PBEsol at r²SCAN's lattice gives P on Ga's site in zinc-blende GaAs [F-43m] (charge +2, Td symmetry) an average distance between the defect P and its 4 neighbouring As atoms in a supercell of 64 lattice sites sampled at a single k-point of 2.393 Å.